Computed values

compound & case & functional & remark & result \\
\hline
self-trapped holes (a peroxide at charge +2) in amorphous InGaZnO4 (cooled at 3 K/ps) & on atoms within a few Å of an O site at the top of the valence band, originally bonded to Ga at 1.82 Å, Zn at 1.89 Å, Zn at 1.90 Å & HSE06 & a learned potential made the glass; not checked against measurements, and a related check on crystals missed; one site in one model & transition level below conduction band (+2/0) 1.73 eV; transition level above valence band (+2/0) 1.00 eV \\
N_O in amorphous In-Ga oxide (In:Ga = 3:1) & at an O site originally bonded to Ga at 1.93 Å, In at 2.14 Å, In at 2.16 Å, In at 2.27 Å & r2SCAN & a learned potential made the glass; not checked against measurements, and a related check on crystals missed; the RPA puts such levels lower in energy; one site in one model & transition level below conduction band (+1/-1) 0.48 eV \\
interstitial oxygen in amorphous indium gallium zinc oxide (In:Ga:Zn = 2:3:1) & at a site where it rests at charge 0 as a peroxide ion, with O bonded to Ga at 2.11 Å, In at 2.20 Å, In at 2.54 Å, and O bonded to Ga at 2.16 Å, In at 2.17 Å, In at 2.48 Å & r2SCAN & a learned potential made the glass; not checked against measurements, and a related check on crystals missed; the RPA puts such levels lower in energy; one site in one model; includes a lasting rearrangement of the glass & transition level below conduction band (0/-2) 1.03 eV \\
N_O in amorphous In-Zn oxide (In:Zn = 1:3) & at an O site originally bonded to Zn at 1.96 Å, Zn at 1.96 Å, Zn at 2.00 Å, Zn at 2.05 Å & DD-PBE0 & a learned potential made the glass; not checked against measurements, and a related check on crystals missed; one site in one model & transition level below conduction band (+1/-1) 1.27 eV; transition level above valence band (+1/-1) 1.57 eV \\